With r²SCAN, we obtain for LaAsO<sub>3</sub> (R3m) a calculated E<sub>g</sub>^dir of 4.586 eV.
Calculations on Sr2CaGaN3 (P4/mmm) (+1.8% shear strain between [110] and [001]) with HSE yield a calculated E<sub>g</sub>^dir of 0.394 eV, an elastic strain energy of 0.546 meV atom⁻¹ and a shearing stress of 0.524 GPa.
Calculations on Cd<sub>6</sub>S<sub>5</sub>Se (Pmm2) with B1WC yield a calculated E<sub>g</sub>^dir of 1.745 eV.
Calculations on ordered Hg<sub>0.25</sub>Mg<sub>0.75</sub>S<sub>0.5</sub>Se<sub>0.5</sub> (Pmm2) with PBE0 yield a calculated E<sub>g</sub>^dir of 2.949 eV.
With HSE, we obtain for Y<sub>2</sub>CN<sub>2</sub>O<sub>2</sub> (P-3m1) (+3% biaxial strain parallel to (0001), zero out-of-plane strain) a calculated E<sub>g</sub>^dir of 4.966 eV.
With QSGW, we obtain for hexagonal diamond Si (P6<sub>3</sub>/mmc) a calculated E<sub>g</sub>^dir of 1.843 eV. In the lab, Si (phase not stated) shows a smallest direct gap of 3.4 eV (4.2 K, at Γ point).
With HSE, we obtain for Ba<sub>2</sub>ScBiO<sub>6</sub> (barium scandium bismuth oxide) (R-3) (+2% biaxial strain parallel to (0001), zero out-of-plane strain) a calculated E<sub>g</sub>^dir of 3.288 eV.
With DD-r²SCANH, we obtain for ordered Hf<sub>0.5</sub>Zr<sub>0.5</sub>O<sub>2</sub> (Pmn2<sub>1</sub>) (-3% [100] uniaxial strain) a calculated E<sub>g</sub>^dir of 4.785 eV.